reduced-density amorphous InGaZnO4 (ρ = 5.53 g cm⁻³), O atom (bonded to 2 Ga and 1 Zn; 2.96 Å from the defect) at interstitial H (charge -1; as a hydroxyl; nearest metals Ga at 2.4 Å, In at 2.6 Å, In at 2.8 Å, Ga at 2.8 Å and In at 2.8 Å)
functional: LAK on r²SCAN geometries
remark: such values missed their lab check; a learned potential made the glass; the structure isn't a minimum in HSE06; metals trap two of the electrons, and in HSE06 such forms are almost never as stable as charge +1; includes a lasting rearrangement of the glass
quadrupole coupling C_Q of ¹⁷O: 4.25 MHz